Simulation summary

Calculations on SnGeSb₄Se₄Te₄ (Cm) with optB88-vdW yield an enthalpy of mixing ΔH_mix from the R3m end members GeSb₂Se₂Te₂ and SnSb₂Se₂Te₂ of 0.497 meV atom⁻¹.